Calculated properties

- Cu (Fm-3m), solute Co on the (100) surface, unreconstructed, with the step along [011], on the vicinal (9 -1 1) surface with terraces 11.4 Å wide, one Co per 7.6 Å of step, with Co in place of a top-layer Cu atom in the terrace's middle: PBEsol height relative to the unrelaxed terrace -0.11 Å, shortest Co-Cu interatomic distance 2.45 Å
- AlN with dual cation substitution by Ca (16.7%) and Si (16.7%) in the layered-hexagonal (h-BN-type) phase, layers held planar, film constrained in plane to the (0001) net of the wurtzite phase, equibiaxial strain -1%, alloy modeled by one Al32Ca8Si8N48 SQS: r²SCAN+rVV10 volume per cation site 21.51 Å³, axial ratio c/a 1.591, average in-plane stress (positive = tensile, negative = compressive) -19.9 GPa